[ωB97X-D3(BJ)] the transition state of the gas-phase ligand exchange Mo(CH2CHCH2)4 + Al(CH3)3 → Mo(CH2CHCH2)3(CH3) + Al(CH2CHCH2)(CH3)2, singlet path: length of the breaking Mo–C bond = 2.71 Å, Mayer bond order of the breaking Mo–C bond = 0.57, length of the breaking Al–C bond = 2.08 Å, Mayer bond order of the breaking Al–C bond = 0.72, bond-forming Mo···C distance = 2.44 Å, MBO(Mo···C) for the bond being formed = 0.61
[ωB97X-V] transition state of the gas-phase reaction Mo(MeCp)(CO)2(NO) + Si(NH2)4 → Mo(NHSi(NH2)3)(CO)2(NO) + MeCpH, singlet path; second reactant: a molecular model of an amino group; surface modeled: silicon nitride; MeCpH: 1-methylcyclopentadiene (remark: another of the model's groups binds in the highest saddle, which may lie too low): length of the breaking Mo–C bond = 2.70 Å, Mayer bond order of the breaking Mo–C bond = 0.64, length of the breaking H–N bond = 1.38 Å, Mayer bond order of the breaking H–N bond = 0.30, bond-forming Mo···N distance = 2.22 Å, MBO(Mo···N) for the bond being formed = 0.46